First-principles data

## Y2SeS2 (C2/c)
HSE06 hybrid DFT results
remark: doubtful: it includes the strain energy of another functional's geometry
energy of mixing from Y2Se3 and Y2S3 in the C2/c structure: -9.749 meV/atom